First-principles data

PBEsol predicts that LaCu2Si2 [No. 139] has a mean density of states in a window of roughly ±0.2 eV centred on EF of 0.283 states/eV per atom.

PBEsol gives a (100) thin film of MnP (≈8 Å thick, P → Te substitution at the outermost P sites) a mean density of states in a window of roughly ±0.2 eV centred on EF of 0.749 states/eV per atom, a spin polarization ratio near the Fermi energy of -33.22 % and a maximum local spin moment of 2.652 μB.

LDA gives the (100) surface plane of TiCuAl2 [No. 31] (6.2-Å-thick slab) a mean density of states in a window of roughly ±0.2 eV centred on EF of 0.640 states/eV per atom.

BLYP predicts that the (010) surface plane of Ta2NbCN2 [No. 38] (13.7-Å-thick slab) has a mean density of states in a window of roughly ±0.2 eV centred on EF of 0.396 states/eV per atom.

LDA gives the (11-20) surface of Si2CGe [P3m1] (8.6 Å film) a mean density of states in a window of roughly ±0.2 eV centred on EF of 0.192 states/eV per atom.

PBE predicts that α-TiPd has a mean density of states in a window of roughly ±0.2 eV centred on EF of 1.219 states/eV per atom and a mean Fermi speed of 2.825 10⁵ m/s.

PBEsol predicts that the (100) surface of V3B2 [P4/mbm] (5.7 Å film) has a mean density of states in a window of roughly ±0.2 eV centred on EF of 0.910 states/eV per atom.

PBE predicts that the (010) surface plane of ZrTi2N3 [No. 71] (8.8-Å-thick slab) has a mean density of states in a window of roughly ±0.2 eV centred on EF of 0.496 states/eV per atom.

PBE+D3(BJ) gives a 2D form of MnBiInTe4 [No. 160] (2 ML) a mean density of states in a window of roughly ±0.2 eV centred on EF of 0.353 states/eV per atom, a spin polarization ratio near the Fermi energy of 21.23 % and a maximum local spin moment of 4.095 μB.

LDA gives the (10-10) surface plane of MgAl [No. 166] (3.5-Å-thick slab) (remark: doubtful) a mean density of states in a window of roughly ±0.2 eV centred on EF of 0.544 states/eV per atom.

PBE gives the (001) surface of pyrite-type PtBi2 [Pa-3] (13.7 Å film) a mean density of states in a window of roughly ±0.2 eV centred on EF of 0.434 states/eV per atom.

PBEsol gives the (010) surface plane of Ta2NbTe6 [No. 12] (3.6-Å-thick slab) a mean density of states in a window of roughly ±0.2 eV centred on EF of 0.833 states/eV per atom.

r2SCAN predicts that LaAu [No. 63] has a mean density of states in a window of roughly ±0.2 eV centred on EF of 0.637 states/eV per atom and a mean Fermi speed of 4.933 10⁵ m/s.

PBE gives a (110) film of WSi2 (about 11 Å thick, with Mo for the outermost W) a mean density of states in a window of roughly ±0.2 eV centred on EF of 0.412 states/eV per atom.

rev-vdW-DF2 gives the (001) surface of RhGe [Pnma] (13.0 Å film) a mean density of states in a window of roughly ±0.2 eV centred on EF of 0.480 states/eV per atom.

LDA predicts that the (100) surface plane of SnSi2CGe2 [No. 44] (7.5-Å-thick slab) (remark: doubtful) has a mean density of states in a window of roughly ±0.2 eV centred on EF of 0.219 states/eV per atom.

LDA predicts that the (100) surface plane of D0a NbNi3 (8.5-Å-thick slab) has a mean density of states in a window of roughly ±0.2 eV centred on EF of 0.739 states/eV per atom.

rev-vdW-DF2 predicts that the (001) surface plane of PtSn4-type IrSn4 (9.5-Å-thick slab) (remark: doubtful) has a mean density of states in a window of roughly ±0.2 eV centred on EF of 0.667 states/eV per atom.

r2SCAN+D3(BJ) gives a 2D form of α-AgF2 (1L) a mean density of states in a window of roughly ±0.2 eV centred on EF of 0.822 states/eV per atom.

PBE gives the (010) surface of W4Ag [Fmmm] (6.7 Å film) a mean density of states in a window of roughly ±0.2 eV centred on EF of 0.940 states/eV per atom.

PBE predicts that the (11-20) surface plane of Ru2Ni [No. 164] (3.9-Å-thick slab) has a mean density of states in a window of roughly ±0.2 eV centred on EF of 1.368 states/eV per atom.

revPBE gives the (010) surface plane of AuAg [No. 59] (10.1-Å-thick slab) a mean density of states in a window of roughly ±0.2 eV centred on EF of 0.269 states/eV per atom.

r2SCAN+rVV10 predicts that the (10-11) surface of AuCu4 [R-3m] (6.9 Å film) has a mean density of states in a window of roughly ±0.2 eV centred on EF of 0.297 states/eV per atom.

r2SCAN+rVV10 gives the (11-20) surface plane of NiFe [No. 187] (4.9-Å-thick slab) a mean density of states in a window of roughly ±0.2 eV centred on EF of 0.627 states/eV per atom, a spin polarization ratio near the Fermi energy of -55.18 % and a maximum local spin moment of 3.139 μB.